Simulation summary

Formula	Symmetry	System	Method	Result	observed
NiSe2	P-3m1	-	rVV10	formation energy from the elements -0.3 eV per atom	NiSe2 (Pa-3): formation enthalpy -26 kcal/mol (298 K)
tetragonal Nb4W5Co	P4/mmm, tetragonal	-	optB88-vdW	net magnetization 0.1 μB per atom	-
cubic SrMn7O12	-	-3% (001) biaxial strain	r2SCAN	net magnetization 1.4 μB per atom	-
monoclinic Y4AsP2Se	P2/m, monoclinic	-	PBEsol	bulk modulus B 89 GPa	-